{"formula": "the transition state of the gas-phase ligand exchange SiH2I2 + Al(N(CH3)2)3 → SiH2IN(CH3)2 + Al(N(CH3)2)2I", "case": "singlet path", "xc": "ωB97X-D3(BJ)", "magnitude of the imaginary wavenumber [cm⁻¹]": 31, "Hirshfeld fragment charge (first reactant) [e]": 0.18}
{"formula": "tungsten oxide WO3", "sg": "P21/c", "case": "interstitial potassium", "xc": "HSE06", "remark": "a lower state may be missing; a less sure level; the host's gap is unsure; this method missed its lab check", "(0/1+) charge transition level below the CBM [eV]": 0.19}
{"formula": "CH3(ads) on C6H6-precovered Mo(321) with a C6H6 areal density of 1.2 × 10^14 cm⁻²", "case": "cell cross-section 1.67 nm^2", "xc": "RPBE//rev-vdW-DF2", "remark": "the same calculation in rev-vdW-DF2 missed its lab check on clean surfaces", "adsorption energy, with more negative values meaning stronger binding [eV]": -2.27}
{"formula": "the reaction Ir(C2H4)2(Cp)* → Ir(C2H4)(Cp)* + C2H4* on Ir(211) precovered with 7.7 NH per nm²", "case": "1.82 nm² cell", "xc": "harmonic transition-state theory on optB88-vdW//rev-vdW-DF2", "remark": "the same calculation in rev-vdW-DF2 missed its lab check on clean surfaces' barriers; the barrier may be too high, as the path starts above the reactants' lowest state; DFT didn't follow the whole path; may be too fast, as any rise to the separated fragments isn't counted", "log₁₀ of the reaction probability per gas-surface collision at 300 °C, without blocking by the layer": -2.3}